| formula | symmetry | case | theory | result |
|---|---|---|---|---|
| chalcopyrite CuAlSe₂ | - | Te on the Al site, 10% Te doping | PBEsol+D3(BJ) | cell spin magnetic moment 1 μB; largest local spin magnetic moment μ_spin 0.325 μB |
| orthorhombic MnAl₆ | - | Mo on the Mn site, site fraction 1/4 | r²SCAN | ΔE_sub 0.12 eV |
| Ba₂NiN₂ | I4/mmm | (001) slab, 12.6 Å thin film | HSE | largest local spin magnetic moment μ_spin 1.265 μB |
| MgTiTa₂O₈ | C2 | neutral Ta-site vacancy (8-fold site), 48-atom host supercell | LDA | cell spin magnetic moment 1.05 μB; largest local spin magnetic moment μ_spin 0.274 μB |
| WMo₃Fe₈ | P3m1 | neutral Mo-site vacancy (next to 12 Fe, 3 Mo and 1 W), vs. pure elements, 36 atoms/cell | PET-OMat-S (machine-learned potential) | formation energy 3.19 eV |
| MgCdZn₆O₈ | P3m1 | neutral O-site vacancy (site 4 of 4), 32-atom host supercell | r²SCAN+rVV10 | theoretical max. energy gap near EF 1.282 eV; theoretical E_gap (HOMO-LUMO) 1.282 eV |
| WMo₂Te₆ | P6̄m2 | neutral Te-site vacancy (site 3 of 3), 36-atom host supercell | r²SCAN+rVV10 | average outward displacement of the defect's nearest neighbors -0.192 Å; largest atomic shift in the host crystal 0.230 Å |
| ScV2B6 | P6/mmm | (10-10) surface, 18.1 Å film | HSEsol | work function 5.65 eV |